diamond cubic silicon (Fd-3m, No. 227), zinc–sodium defect pair (Zn_Si–Na_i), charge 0, spin 1/2, about Cs symmetry
functional: DD-PBE0 on HSE06 geometries
remark: probably depends on the cell's size
total sodium spin population: 0.02 electrons
total silicon spin population: 0.90 electrons
total zinc spin population: 0.08 electrons